{"compound": "monoclinic AlGaB3N2P3", "space_group": "#8", "method": "MACE-MPA-0 (machine-learned potential)", "remark": "doubtful: the cell and its end members may not have kept one structure", "energy of mixing from Al2B3N2P3 and Ga2B3N2P3 in the Cm structure [meV/atom]": 49.30}